Simulation summary

Cs2Rb2OCl2 (#139) by r2SCAN+rVV10 -> field gradient Vzz (Cl) -1.33 ×10²¹ V/m², field gradient's asymmetry (Cl) 0.00, quadrupole coupling size (Cl) 2.63 MHz, highest NQR line (Cl) 1.31 MHz
LaSbSe (#44) by r2SCAN+rVV10 -> states at the Fermi level per eV per atom of its element (La 5d) 0.013, states at the Fermi level per eV per atom of its element (La 4f) 0.011, states at the Fermi level per eV per atom of its element (Sb 5s) 0.020, states at the Fermi level per eV per atom of its element (Sb 5p) 0.11, states at the Fermi level per eV per atom of its element (Se 4p) 0.008
RbLaMnS3 (#63) by r2SCAN+rVV10 -> energy above hull 45 meV/atom, cohesive energy 4.76 eV/atom, density 3.69 g/cm³
La2Au3Al (#25) by r2SCAN -> unscreened plasma energy of free electrons 3.59 eV, least unscreened plasma energy over polarisations 3.02 eV, lowest plasmon 11.90 eV, plasmonic quality −ε1/ε2 at 633 nm 0.57, sunlight absorbed by an opaque piece 38 %, daylight through a 10 nm film 39 %
Ca2Pb3(AsO4)3Cl (P63/m) by r2SCAN -> electron mass (in the ab plane) 2.2 m_e, electron mass (along c) 0.77 m_e
Cs6K3AlSb4 (#194) by r2SCAN+rVV10 -> electrons per atom (filled shells, Cs 5p) 6.0, band centre from the valence band top (filled shells, Cs 5p) -9.86 eV, electrons per atom (filled shells, K 3p) 6.0, band centre from the valence band top (filled shells, K 3p) -14.78 eV, electrons per atom (filled shells, Al 3p) 2.1, electrons per atom (filled shells, Sb 5s) 1.7
BaMgAu2Ga (#119) by r2SCAN -> nearest neighbours (Au–Ga) 2.70 Å, nearest neighbours (Mg–Au) 2.70 Å, nearest neighbours (Ba–Au) 3.49 Å
Cs3Sm3ZrS8 (#166) by r2SCAN+rVV10 -> hole mass (in the ab plane) 0.64 m_e, hole mass (along c) 11 m_e
Sc2HfRh5B2 (#127) by r2SCAN -> resistivity times mean free path along worst axis 139 ×10⁻¹⁶ Ω m²
Pb2VO2F5 (#2) by r2SCAN -> electron density of states mass 8.0 m_e, effective density of conduction states at 300 K 5.7e+20 per cm³, distance to the next conduction band 0.05 eV, hole mass 2.9 m_e, hole density of states mass 3.5 m_e, effective density of valence states at 300 K 1.7e+20 per cm³
La8Co2Ru (C2/m) by r2SCAN -> width of hyperbolic range 0.00 eV, mean interband ε2 from 800 to 2500 nm 47
vacancy-ordered double perovskite cesium hafnium bromide by r2SCAN+rVV10 -> calculated least direct gap 3.62 eV, calculated band gap with spin-orbit coupling 3.45 eV